Task: estimate the r²SCAN result for AlBN$_{2}$ (space group R3m) (ε = +1.6% along [0001], all other strain components zero).
Answer: elastic strain energy 4.298 meV/atom and uniaxial stress (tension positive) 10.85 GPa

Task: estimate the LDA result for CdBe$_{3}$S$_{3}$Se (space group Pmm2) (ε_[100] = -3%, uniaxial).
Answer: elastic strain energy 6.170 meV/atom and uniaxial stress (tension positive) -4.043 GPa

Q: What does vdW-DF3-opt1 give for 1T-hafnium diselenide (space group P-3m1) (ε_[1-100] = -1.6%, uniaxial)?
A: The elastic strain energy is 2.308 meV/atom and the uniaxial stress (tension positive) is -1.878 GPa.

Q: What does SevenNet-0 (machine-learned potential) give for ordered BaPdSi$_{0.5}$Ge$_{2.5}$ (space group Amm2) (+2.4% shear, axes [010] and [100])?
A: The elastic strain energy is 0.480 meV/atom and the shear stress is 0.282 GPa.

Q: What does r2SCAN+rVV10 give for SrBi2O4 (space group C2/m) (+2% uniaxial strain along [001])?
A: The elastic strain energy is 0.576 meV/atom and the uniaxial stress (tension positive) is 0.495 GPa.

Q: What does GGA-PBEsol give for Be3Zn2SeTe4 (space group R3m) (-1.5% uniaxial strain along [11-20])?
A: The elastic strain energy is 1.481 meV/atom and the uniaxial stress (tension positive) is -1.374 GPa.

Task: estimate the TM result for ordered Ga$_{0.2}$Al$_{0.8}$P (space group I-4) ((110) plane strained biaxially by +1%, remaining dimensions unchanged) (remark: doubtful: the cell isn't fully relaxed).
Answer: elastic strain energy 2.684 meV/atom and avg. in-plane stress (+ = tension) 2.027 GPa

Task: estimate the MACE-MPA-0+D3(BJ) (machine-learned potential) result for cinnabar-type mercury selenide ((11-20) plane strained biaxially by +3%, remaining dimensions unchanged).
Answer: elastic strain energy 10.34 meV/atom and avg. in-plane stress (+ = tension) 1.881 GPa

Task: estimate the MACE-MPA-0 (machine-learned potential) result for FeCu4S4 (space group I-42m) (+2% uniaxial strain along [001]).
Answer: elastic strain energy 1.287 meV/atom and uniaxial stress (tension positive) 1.247 GPa

Q: What does PET-OMat-S (machine-learned potential) give for molybdenum phosphide (MoP) (space group P-6m2) (ε$_{biax}$ = -3% in the (11-20) plane)?
A: The elastic strain energy is 38.67 meV/atom and the avg. in-plane stress (+ = tension) is -14.05 GPa.

Q: What does r²SCAN give for ScBiS$_{3}$ (space group R3c) (ε = +1.6% along [1-100], all other strain components zero)?
A: The elastic strain energy is 1.848 meV/atom and the uniaxial stress (tension positive) is 1.511 GPa.

Task: estimate the r²SCAN result for TaW$_{3}$Mo$_{4}$ (space group Pmmm) (ε$_{biax}$ = -0.75% in the (100) plane) (remark: doubtful).
Answer: elastic strain energy 3.132 meV/atom